Computed values

Q: What does r2SCAN+rVV10 give for O$_2$ on the GaN(10$\bar{1}$0) surface, terminated by F on the outermost Ga and H on the outermost N, one per atom (intact molecule, surface coverage 1.01 nm^-2) (remark: at best metastable, as a reacted form is lower in r2SCAN+rVV10)?
A: The minimum nonbonded O(ads)···H(surf) distance is 2.46 angstrom and the largest change in O–O bond distance upon adsorption is -0.001 angstrom.

Task: estimate the r2SCAN+rVV10 result for CoCp(CO)2 adsorbed on 4H-SiC(0001), with one H on each top Si atom (intact molecule, surface coverage 1.02 nm^-2).
Answer: minimum nonbonded O(ads)···H(surf) distance 2.75 angstrom, largest change in d(Co–C) from the free to the adsorbed molecule 0.031 angstrom and largest change in C–C bond distance upon adsorption -0.018 angstrom